Relaxed structures from a DFT study of interstitial Co at the perfect 60° dislocation in Si (Fd-3m)

They can include metastable forms and reference structures, such as a clean host or a free molecule. Learned potentials proposed many of the starting structures, and made any amorphous part.

The defect in the dipole's cell (CoSi576, charge +1, net moment 2 μB), relaxed in r2SCAN:
577
Lattice="18.2425 -18.9558 -1.0481 21.6862 18.9558 0.6063 0 0 15.3992" pbc="T T T"
Si 23.819 -0.402 -0.18
Si 25.96 0.441 -0.189
Si 17.628 -2.762 -0.06
Si 19.822 -16.202 0.008
Si 22.108 -15.403 0.022
Si 15.478 -3.597 0.008
Si 22.106 -3.56 -0.032
Si 24.315 -2.739 -0.013
Si 15.477 -15.433 0.061
Si 15.641 -13.083 0.137
Si 22.275 -13.034 0.072
Si 17.847 -12.25 0.089
Si 24.549 -12.271 0.112
Si 17.892 -9.891 0.107
Si 24.595 -9.876 0.109
Si 20.103 -9.085 0.083
Si 13.501 -6.832 0.146
Si 20.05 -6.722 0.051
Si 26.844 -6.648 0.123
Si 15.643 -5.95 0.088
Si 22.262 -5.925 0.05
Si 29.097 -3.303 0.141
Si 11.3 -3.178 0.144
Si 13.542 -9.15 0.175
Si 26.851 -9.075 0.168
Si 29.097 -5.758 0.186
Si 11.342 -9.879 0.345
Si 31.538 -2.631 0.348
Si 10.893 -0.93 0.332
Si 32.234 -0.322 0.448
Si 9.129 -6.139 0.484
Si 38.795 -0.427 0.51
Si 34.508 0.396 0.517
Si 6.915 -6.78 0.604
Si 9.145 -3.854 0.588
Si 34.941 2.732 0.723
Si 4.99 -2.746 0.756
Si 30.796 3.836 0.894
Si 33.025 6.772 0.885
Si 5.435 -0.411 0.969
Si 7.71 0.31 1.039
Si 1.145 0.411 0.973
Si 30.814 6.117 1.01
Si 8.401 2.619 1.134
Si 28.598 9.869 1.142
Si 29.047 0.905 1.182
Si 28.643 3.162 1.324
Si 10.843 3.289 1.343
Si 10.842 5.743 1.297
Si 13.087 9.06 1.315
Si 26.397 9.15 1.309
Si 24.302 13.067 1.347
Si 17.676 5.911 1.432
Si 24.286 5.932 1.396
Si 13.094 6.634 1.36
Si 19.888 6.709 1.43
Si 26.42 6.834 1.365
Si 19.836 9.072 1.399
Si 15.343 9.861 1.373
Si 22.047 9.878 1.375
Si 22.096 12.237 1.394
Si 15.39 12.256 1.37
Si 17.664 13.019 1.412
Si 24.458 15.419 1.417
Si 15.622 2.724 1.496
Si 22.309 2.746 1.539
Si 17.83 3.546 1.515
Si 24.461 3.582 1.471
Si 17.832 15.387 1.461
Si 20.117 16.186 1.474
Si 13.976 -0.458 1.675
Si 20.537 -0.414 1.728
Si 16.115 0.388 1.664
Si 22.714 0.404 1.737
Si 27.176 -0.299 1.764
Si 18.756 -15.4 1.944
Si 18.757 -3.569 1.881
Si 25.543 -3.5 1.945
Si 14.378 -2.808 1.928
Si 20.941 -2.761 1.87
Si 16.518 -16.239 1.965
Si 18.931 -13.04 2.003
Si 21.17 -12.238 1.998
Si 21.221 -9.871 2.007
Si 16.798 -9.097 2.037
Si 23.459 -9.081 2.024
Si 16.74 -6.744 2.013
Si 23.421 -6.701 1.987
Si 18.924 -5.929 1.968
Si 25.655 -5.885 2.024
Si 12.366 -3.906 2.048
Si 27.785 -2.611 2.003
Si 14.579 -12.261 2.068
Si 14.614 -9.925 2.096
Si 27.975 -9.922 2.112
Si 30.23 -6.62 2.136
Si 12.438 -6.188 2.124
Si 32.519 -5.881 2.243
Si 10.239 -9.159 2.308
Si 32.64 -3.494 2.28
Si 34.988 -2.763 2.346
Si 31.177 0.71 2.275
Si 10.232 -6.86 2.368
Si 35.503 -0.433 2.438
Si 8.126 -2.95 2.548
Si 37.772 0.379 2.455
Si 5.865 -5.962 2.553
Si 5.939 -3.636 2.648
Si 33.959 3.615 2.67
Si 10.847 -0.898 2.777
Si 31.756 2.935 2.76
Si 34.059 5.944 2.778
Si 2.189 -0.399 2.898
Si 4.478 0.404 2.938
Si 8.569 -0.669 2.96
Si 4.953 2.741 2.995
Si 29.718 6.832 2.98
Si 29.701 9.134 3.036
Si 7.3 3.464 3.061
Si 7.421 5.856 3.094
Si 27.556 6.047 3.246
Si 9.71 6.598 3.198
Si 11.963 9.902 3.221
Si 25.304 9.942 3.229
Si 12.15 2.624 3.323
Si 14.286 5.876 3.306
Si 16.521 6.691 3.344
Si 23.186 6.729 3.32
Si 16.482 9.071 3.308
Si 23.135 9.083 3.294
Si 18.72 9.859 3.324
Si 18.773 12.227 3.334
Si 25.344 12.267 3.26
Si 21.013 13.028 3.33
Si 25.557 2.794 3.415
Si 14.397 3.494 3.385
Si 21.176 3.557 3.445
Si 27.642 3.722 3.359
Si 21.003 5.915 3.362
Si 21.19 15.389 3.388
Si 23.433 16.219 3.371
Si 12.691 0.305 3.504
Si 18.993 2.746 3.461
Si 17.221 -0.425 3.631
Si 19.384 0.4 3.624
Si 23.921 -0.394 3.685
Si 26.086 0.486 3.689
Si 22.109 -3.556 3.816
Si 17.636 -2.767 3.797
Si 24.324 -2.741 3.839
Si 19.819 -16.199 3.859
Si 15.469 -15.433 3.9
Si 22.103 -15.396 3.871
Si 22.273 -13.03 3.921
Si 17.842 -12.252 3.936
Si 20.103 -9.085 3.93
Si 20.051 -6.72 3.898
Si 15.643 -5.956 3.943
Si 22.264 -5.923 3.898
Si 15.49 -3.602 3.853
Si 11.222 -2.998 3.857
Si 15.632 -13.079 3.973
Si 24.546 -12.267 3.96
Si 17.891 -9.891 3.955
Si 24.594 -9.875 3.957
Si 26.849 -9.076 4.017
Si 26.84 -6.651 3.971
Si 29.09 -5.764 4.032
Si 29.081 -3.313 3.983
Si 13.547 -9.181 4.054
Si 13.515 -6.871 4.05
Si 11.341 -9.903 4.198
Si 31.505 -2.644 4.188
Si 32.065 -0.311 4.211
Si 9.138 -6.095 4.32
Si 34.407 0.407 4.326
Si 6.925 -6.754 4.446
Si 9.137 -3.796 4.413
Si 38.806 -0.433 4.366
Si 5.016 -2.749 4.623
Si 34.928 2.731 4.559
Si 33.019 6.745 4.739
Si 1.134 0.416 4.818
Si 30.801 3.786 4.763
Si 5.536 -0.424 4.86
Si 30.806 6.084 4.865
Si 7.88 0.289 4.977
Si 8.434 2.625 4.995
Si 28.601 9.893 4.983
Si 26.418 6.863 5.124
Si 26.395 9.173 5.126
Si 10.858 3.297 5.201
Si 10.848 5.747 5.151
Si 24.293 5.941 5.238
Si 13.099 6.636 5.211
Si 13.089 9.061 5.166
Si 15.345 9.86 5.225
Si 22.046 9.879 5.226
Si 22.097 12.239 5.247
Si 15.393 12.253 5.223
Si 24.306 13.066 5.21
Si 15.613 2.724 5.343
Si 28.718 2.981 5.313
Si 24.445 3.587 5.325
Si 17.672 5.907 5.284
Si 19.883 6.706 5.283
Si 19.835 9.071 5.252
Si 17.666 13.014 5.262
Si 17.835 15.38 5.312
Si 24.473 15.42 5.282
Si 20.117 16.183 5.323
Si 22.299 2.751 5.383
Si 17.828 3.54 5.366
Si 13.844 -0.503 5.498
Si 16.011 0.376 5.499
Si 20.548 -0.416 5.559
Si 22.711 0.408 5.552
Si 18.761 -3.572 5.735
Si 20.944 -2.762 5.72
Si 27.244 -0.323 5.68
Si 16.505 -16.235 5.812
Si 18.749 -15.404 5.795
Si 21.166 -12.242 5.848
Si 23.417 -6.706 5.837
Si 18.932 -5.93 5.819
Si 12.294 -3.737 5.811
Si 25.54 -3.51 5.798
Si 14.381 -2.811 5.765
Si 18.926 -13.043 5.852
Si 14.596 -12.275 5.924
Si 21.218 -9.873 5.857
Si 16.804 -9.096 5.888
Si 23.457 -9.086 5.874
Si 16.748 -6.741 5.864
Si 12.39 -6.062 5.939
Si 25.651 -5.892 5.876
Si 27.787 -2.641 5.86
Si 14.632 -9.95 5.956
Si 27.975 -9.917 5.961
Si 30.229 -6.613 5.985
Si 10.243 -9.142 6.145
Si 32.518 -5.872 6.089
Si 32.639 -3.481 6.122
Si 10.224 -6.839 6.206
Si 34.985 -2.758 6.188
Si 35.462 -0.421 6.248
Si 31.368 0.648 6.222
Si 37.75 0.383 6.286
Si 5.883 -5.96 6.409
Si 8.187 -2.951 6.422
Si 29.09 0.882 6.4
Si 5.984 -3.629 6.514
Si 34.006 3.622 6.531
Si 31.823 2.929 6.614
Si 34.075 5.948 6.631
Si 2.169 -0.395 6.729
Si 4.439 0.416 6.747
Si 4.951 2.747 6.836
Si 29.711 6.854 6.817
Si 8.77 -0.726 6.918
Si 7.299 3.479 6.901
Si 7.419 5.866 6.939
Si 29.705 9.152 6.874
Si 27.508 6.171 7.038
Si 9.709 6.605 7.047
Si 27.566 3.89 7.119
Si 23.14 9.086 7.144
Si 11.963 9.907 7.071
Si 25.322 9.915 7.081
Si 25.363 12.251 7.115
Si 12.152 2.592 7.181
Si 14.393 3.483 7.238
Si 14.283 5.868 7.159
Si 21.009 5.913 7.212
Si 16.517 6.686 7.196
Si 23.191 6.733 7.163
Si 16.479 9.066 7.159
Si 18.717 9.856 7.176
Si 18.77 12.224 7.186
Si 21.009 13.025 7.181
Si 21.182 15.385 7.238
Si 23.418 16.223 7.215
Si 18.996 2.746 7.312
Si 25.556 2.79 7.25
Si 21.181 3.553 7.3
Si 17.22 -0.42 7.447
Si 12.754 0.278 7.427
Si 23.819 -0.405 7.518
Si 19.396 0.398 7.455
Si 25.957 0.441 7.507
Si 17.628 -2.762 7.64
Si 19.821 -16.202 7.709
Si 22.108 -15.403 7.722
Si 22.261 -5.926 7.749
Si 15.479 -3.597 7.708
Si 22.106 -3.561 7.667
Si 24.314 -2.741 7.686
Si 15.48 -15.434 7.766
Si 15.64 -13.083 7.832
Si 22.274 -13.035 7.771
Si 17.845 -12.251 7.788
Si 24.548 -12.271 7.812
Si 17.892 -9.891 7.806
Si 24.595 -9.876 7.809
Si 20.103 -9.086 7.782
Si 13.502 -6.831 7.845
Si 20.05 -6.723 7.751
Si 26.843 -6.649 7.822
Si 15.644 -5.95 7.787
Si 29.095 -3.304 7.84
Si 11.3 -3.179 7.843
Si 13.544 -9.149 7.874
Si 26.851 -9.075 7.868
Si 29.096 -5.759 7.886
Si 11.344 -9.878 8.04
Si 31.536 -2.636 8.049
Si 10.893 -0.931 8.031
Si 32.227 -0.327 8.144
Si 9.13 -6.141 8.181
Si 38.794 -0.427 8.211
Si 34.502 0.395 8.215
Si 6.916 -6.784 8.306
Si 9.145 -3.855 8.288
Si 34.946 2.73 8.426
Si 4.99 -2.746 8.455
Si 30.806 3.838 8.565
Si 33.028 6.773 8.58
Si 5.435 -0.411 8.668
Si 7.71 0.31 8.739
Si 1.145 0.411 8.673
Si 30.817 6.117 8.696
Si 29.04 0.918 8.848
Si 8.4 2.619 8.833
Si 28.602 9.864 8.84
Si 28.653 3.173 9.014
Si 10.842 3.289 9.042
Si 10.842 5.743 8.996
Si 26.402 6.834 8.982
Si 13.087 9.06 9.015
Si 26.398 9.152 9.007
Si 17.677 5.911 9.133
Si 24.274 5.931 9.092
Si 13.094 6.634 9.06
Si 19.888 6.709 9.132
Si 19.836 9.071 9.1
Si 15.343 9.861 9.073
Si 22.046 9.877 9.076
Si 22.096 12.236 9.095
Si 15.39 12.256 9.071
Si 17.664 13.019 9.112
Si 24.302 13.065 9.05
Si 24.458 15.417 9.119
Si 15.621 2.724 9.195
Si 22.309 2.744 9.242
Si 17.829 3.545 9.214
Si 24.458 3.582 9.17
Si 17.831 15.387 9.161
Si 20.117 16.186 9.174
Si 13.975 -0.459 9.375
Si 20.538 -0.415 9.428
Si 16.114 0.387 9.363
Si 22.715 0.403 9.435
Si 27.181 -0.292 9.454
Si 18.757 -15.4 9.646
Si 18.757 -3.569 9.581
Si 25.544 -3.497 9.643
Si 14.377 -2.809 9.627
Si 20.941 -2.762 9.57
Si 16.52 -16.24 9.668
Si 18.931 -13.04 9.702
Si 21.17 -12.238 9.697
Si 21.221 -9.87 9.707
Si 16.799 -9.097 9.737
Si 23.459 -9.08 9.723
Si 16.74 -6.744 9.713
Si 23.421 -6.7 9.686
Si 18.924 -5.928 9.668
Si 25.656 -5.883 9.723
Si 12.364 -3.908 9.747
Si 27.786 -2.606 9.7
Si 14.586 -12.26 9.766
Si 14.615 -9.923 9.794
Si 27.974 -9.922 9.812
Si 30.229 -6.62 9.836
Si 12.436 -6.191 9.823
Si 32.519 -5.882 9.943
Si 10.239 -9.165 10.003
Si 32.639 -3.495 9.98
Si 34.987 -2.764 10.046
Si 31.161 0.709 9.963
Si 10.229 -6.863 10.067
Si 35.5 -0.433 10.136
Si 8.126 -2.951 10.248
Si 37.77 0.379 10.154
Si 5.864 -5.961 10.251
Si 5.939 -3.635 10.348
Si 31.749 2.936 10.435
Si 33.955 3.613 10.371
Si 10.847 -0.898 10.476
Si 34.067 5.942 10.467
Si 2.189 -0.399 10.598
Si 4.478 0.405 10.637
Si 8.569 -0.669 10.659
Si 4.953 2.742 10.694
Si 29.721 6.822 10.675
Si 29.698 9.131 10.743
Si 7.3 3.464 10.76
Si 7.42 5.856 10.794
Si 27.515 6.071 10.877
Si 9.709 6.598 10.898
Si 11.962 9.902 10.921
Si 25.307 9.931 10.931
Si 12.149 2.624 11.023
Si 14.286 5.876 11.006
Si 16.52 6.691 11.045
Si 23.19 6.729 11.023
Si 16.481 9.071 11.008
Si 23.135 9.082 10.996
Si 18.72 9.859 11.025
Si 18.773 12.227 11.034
Si 25.346 12.26 10.962
Si 21.013 13.028 11.03
Si 25.552 2.802 11.119
Si 14.396 3.493 11.084
Si 21.171 3.556 11.144
Si 27.658 3.694 11.054
Si 21.006 5.914 11.065
Si 21.19 15.388 11.088
Si 23.433 16.219 11.071
Si 12.691 0.305 11.203
Si 18.989 2.746 11.161
Si 17.221 -0.425 11.331
Si 19.384 0.399 11.323
Si 23.925 -0.391 11.384
Si 26.091 0.493 11.382
Si 22.11 -3.554 11.516
Si 17.636 -2.767 11.496
Si 24.327 -2.739 11.538
Si 19.822 -16.198 11.559
Si 15.466 -15.433 11.601
Si 22.104 -15.395 11.571
Si 22.273 -13.029 11.62
Si 17.844 -12.252 11.636
Si 20.104 -9.085 11.63
Si 20.052 -6.719 11.598
Si 15.644 -5.955 11.642
Si 22.266 -5.921 11.597
Si 15.49 -3.601 11.553
Si 11.223 -2.998 11.557
Si 15.634 -13.079 11.673
Si 24.546 -12.267 11.659
Si 17.891 -9.891 11.655
Si 24.594 -9.874 11.657
Si 26.849 -9.076 11.716
Si 26.84 -6.65 11.671
Si 29.09 -5.763 11.731
Si 29.081 -3.311 11.68
Si 13.552 -9.178 11.754
Si 13.515 -6.868 11.75
Si 11.342 -9.887 11.9
Si 31.504 -2.641 11.887
Si 32.058 -0.305 11.902
Si 9.14 -6.095 12.02
Si 34.403 0.407 12.024
Si 6.925 -6.746 12.145
Si 9.137 -3.796 12.112
Si 38.806 -0.433 12.065
Si 5.015 -2.748 12.321
Si 34.923 2.731 12.26
Si 30.797 3.783 12.44
Si 33.072 6.762 12.444
Si 1.133 0.417 12.517
Si 5.536 -0.423 12.559
Si 30.867 6.104 12.564
Si 7.88 0.289 12.676
Si 8.434 2.625 12.694
Si 28.602 9.903 12.68
Co 28.638 5.291 12.777
Si 26.425 6.851 12.83
Si 26.407 9.168 12.83
Si 10.857 3.297 12.901
Si 10.848 5.747 12.851
Si 24.296 5.93 12.943
Si 13.098 6.636 12.911
Si 13.088 9.061 12.866
Si 15.344 9.86 12.925
Si 22.046 9.878 12.927
Si 22.097 12.239 12.946
Si 15.392 12.252 12.923
Si 24.307 13.064 12.909
Si 15.611 2.724 13.043
Si 28.716 2.896 12.995
Si 24.435 3.581 13.025
Si 17.672 5.907 12.984
Si 19.884 6.706 12.984
Si 19.834 9.071 12.951
Si 17.666 13.014 12.962
Si 17.835 15.38 13.011
Si 24.473 15.419 12.981
Si 20.117 16.183 13.023
Si 22.29 2.747 13.082
Si 17.826 3.539 13.065
Si 13.844 -0.504 13.198
Si 16.01 0.375 13.198
Si 20.548 -0.416 13.258
Si 22.712 0.407 13.251
Si 18.761 -3.572 13.434
Si 20.944 -2.763 13.42
Si 27.244 -0.317 13.38
Si 16.506 -16.235 13.51
Si 18.75 -15.403 13.494
Si 21.167 -12.241 13.548
Si 23.418 -6.704 13.537
Si 18.932 -5.93 13.519
Si 12.293 -3.739 13.511
Si 25.541 -3.506 13.498
Si 14.38 -2.812 13.465
Si 18.927 -13.043 13.552
Si 14.604 -12.275 13.625
Si 21.219 -9.872 13.557
Si 16.804 -9.095 13.588
Si 23.458 -9.084 13.574
Si 16.748 -6.741 13.563
Si 12.388 -6.064 13.64
Si 25.653 -5.89 13.576
Si 27.79 -2.638 13.559
Si 14.632 -9.949 13.657
Si 27.975 -9.917 13.661
Si 30.229 -6.613 13.684
Si 32.517 -5.87 13.788
Si 32.64 -3.478 13.821
Si 10.239 -9.144 13.85
Si 10.221 -6.84 13.908
Si 34.986 -2.758 13.888
Si 35.462 -0.421 13.946
Si 31.379 0.657 13.921
Si 37.75 0.383 13.985
Si 5.882 -5.956 14.109
Si 8.187 -2.95 14.121
Si 5.983 -3.626 14.213
Si 29.106 0.838 14.159
Si 33.989 3.622 14.227
Si 31.794 2.946 14.325
Si 34.086 5.946 14.348
Si 2.17 -0.395 14.428
Si 4.439 0.416 14.447
Si 4.952 2.748 14.536
Si 29.717 6.857 14.53
Si 8.77 -0.726 14.617
Si 7.3 3.48 14.601
Si 7.419 5.866 14.639
Si 29.694 9.158 14.569
Si 9.709 6.605 14.746
Si 27.563 3.884 14.822
Si 27.488 6.182 14.794
Si 23.141 9.085 14.843
Si 11.963 9.907 14.77
Si 25.325 9.91 14.784
Si 25.363 12.248 14.812
Si 12.152 2.592 14.881
Si 25.55 2.788 14.941
Si 14.393 3.483 14.938
Si 14.282 5.868 14.858
Si 21.014 5.913 14.911
Si 16.516 6.686 14.895
Si 23.199 6.732 14.868
Si 16.479 9.066 14.858
Si 18.717 9.856 14.875
Si 18.77 12.224 14.885
Si 21.008 13.025 14.88
Si 21.182 15.385 14.937
Si 23.418 16.224 14.913
Si 18.993 2.746 15.011
Si 21.177 3.553 15
Si 17.22 -0.42 15.146
Si 12.754 0.279 15.126
Si 19.396 0.399 15.154
